LuH2O2Cl in Pnma, N dopant on an O site (N(O)) (site 2 of 2), dopant: N, 12.5%
functional: DFT (r2SCAN)
cell spin magnetic moment: 1 Bohr magnetons

Sr2SnSe4 in Ama2, Cl dopant on a Se site (Cl(Se)) (4-fold site), 1 of 16 replaced
functional: WC
remark: doubtful: it includes the strain energy of another functional's geometry
energy of substitution: -0.73 eV

Sn4BiTe5 in R-3m, neutral vacancy on the Te sublattice (V(Te)) (site 1 of 3), 30-atom cell, chemical potentials of the pure elements
functional: hybrid DFT (HSE06)
remark: doubtful: it includes the strain energy of another functional's geometry
formation energy: 1.13 eV

CuCd2AlS4 in I-4
functional: DFT-PBEsol
remark: doubtful: two programs disagree under PBEsol
average volume per atom: 21.2 Å3/atom